{"formula": "monoclinic hafnium oxide", "case": "Ta–C complex (TaHf–CO), charge -2, spin 1/2, on the O site with 4 Hf at a mean 2.20 Å, about C1 symmetry, nucleus: Ta with 1 C at 2.03 Å and 6 O at 2.08 to 2.28 Å, part of the defect and with the most spin", "xc": "HSE06", "remark": "transition-metal guests' couplings missed their lab check; much of the isotropic part may be the PAW potential's error; the PAW potential made test molecules' isotropic parts too large; the orbital term is left out, and may be large; the isotropic part lacks core polarization; in a test radical the isotropic part was over 25% off the all-electron value", "smallest-magnitude principal value of the ¹⁸¹Ta hyperfine coupling tensor [MHz]": -352, "tantalum-181 hyperfine A-tensor principal value of intermediate magnitude [MHz]": -385, "¹⁸¹Ta hyperfine tensor principal value of largest magnitude [MHz]": -549}